DFT results

trigonal GeSi₅C₆ (P3m1, no. 156), neutral Si vacancy (VSi) (site 3 of 5), supercell size: 48 atoms by B3LYP (remark: doubtful) → calculated largest energy gap near the Fermi level 1.358 eV
trigonal Te (P3121), (0001) surface, 13.9 Å film by PBEsol+D3(BJ) (remark: doubtful: it includes the strain energy of another functional's geometry) → E_surf 1.06 J m-2
diamond cubic Si (Fd3̄m, no. 227) by HSE06 → calculated band-gap energy 1.17 eV [experiment: band gap = 1.14 eV (diamond)]
monoclinic PdRuGe₂ (P2₁, no. 4), (1 0 0)-oriented surface, 4.9 Å thick film by PBE → electron affinity χ 4.50 eV
orthorhombic BiSbTe₃ (Pmc2₁, no. 26), neutral Te-on-Bi antisite defect (TeBi) (site 1 of 2), 40-atom cell, μi = μi(pure element) by PBE+D3 (remark: doubtful: it includes the strain energy of another functional's geometry) → formation energy 1.03 eV
tetragonal Ga₃As₂P (I4̄m2, no. 119) by PBE → calculated Eg (direct) 0.588 eV
monoclinic In₃Sc₂Y₃N₈ (Pm, no. 6) by PBE → lattice parameter a 6.393 Å, cell length b 3.687 Å, lattice parameter c 11.15 Å
rhombohedral GaAu₅ (R32, no. 155), neutral Ga vacancy (VGa), 24-atom simulation cell, Ga-rich chemical potentials by PBEsol → formation energy 1.10 eV
monoclinic PdPtSi₂ (P2₁/m, no. 11), (0 1 0)-oriented surface, 7.1 Å thick film by PBE → E_surf 1.38 J m-2
trigonal PtZrSe₃Te (P3m1, no. 156), S substitutional on Te (STe), substituted fraction x = 1/4 by r2SCAN+D3(BJ) → density of states within about 0.4 eV of the Fermi energy 0.165 states/eV per atom
orthorhombic TiSc₂N₃ (Immm, no. 71) by PBE → average distance d_avg from Sc to the 6 nearest atoms 2.227 Å
hexagonal VGeH (P6̄m2, no. 187) by PBEsol → cell volume per atom 10.3 Å3/atom